Simulation summary

* I5In4Tl(100) surface [Immm, #71], 7.2 Å film: HSE03 calculated smallest direct gap 1.617 eV
* Al3In3P5Sb [P3m1, #156], Pb-on-Al substitution (Pb_Al) (site 2 of 3), 1 in 12: r²SCAN+SOC (remark: doubtful: it includes the strain energy of another functional's geometry) substitutional energy 1.81 eV
* In5Pd11 [P2/m, #10], neutral Pd-site vacancy (V_Pd) (site 6 of 7), 32-atom cell: DFT-r2SCAN DOS near E_F (about ±0.4 eV) 0.318 states/eV per atom
* WSSe [Pm], sheet, 2 layers: rVV10 average electron effective mass 0.47 m₀
* Ag2Cl3Rb(010) surface [Immm, #71], 8.2 Å film: SCAN+rVV10 calculated smallest direct gap 2.614 eV
* NaCrSe2 [R3m], (11-20) surface, 9.3 Å film: rMS-RPBEl ionization potential 4.22 eV
* Co2Fe5NiPt2(110) surface [P4mm, #99], 5.7 Å film: DFT-HSE06 work function Φ 4.74 eV
* Ag3KS4Zr [P-43m, #215]: DFT-r2SCAN direction-averaged hole mass m_h (harmonic mean) 0.812 m₀, Hill-averaged shear modulus G_H 6.28 GPa, Hill-averaged Young's modulus 17.75 GPa, C11 57.47 GPa, C12 23.13 GPa, C44 2.70 GPa